{"formula": "clean (110) surface of molybdenum", "case": "full inhibitor layer of butyltrihydroxysilane (bound by Si(nBu)(OH)3 → SiC4H11O3* + ½ H2), 1.54 nm² surface unit cell, packing density 5.2 molecules/nm²", "xc": "RPBE//r²SCAN+rVV10", "remark": "r2SCAN+rVV10 missed its lab check on layers' densities and losses; its electronic state is in doubt; other bonds change too", "reaction energy for refilling the vacancy left by the most weakly bound molecule [eV]": 1.98}
{"formula": "amorphous SiO2 with 4.1 OH/nm²", "case": "full inhibitor layer of 3-hexyne (bound by hexyne + H* → C6H11*), 1.45 nm² surface unit cell, packing density 3.4 molecules/nm²", "xc": "rev-vdW-DF2//r²SCAN+rVV10", "remark": "r2SCAN+rVV10 missed its lab check on layers' densities and losses; one patch of a glass that a learned potential made; the layer with a gap isn't in its best packing; the slab has a lower form; this layer may not form", "reaction energy for refilling the vacancy left by the most weakly bound molecule [eV]": -1.44}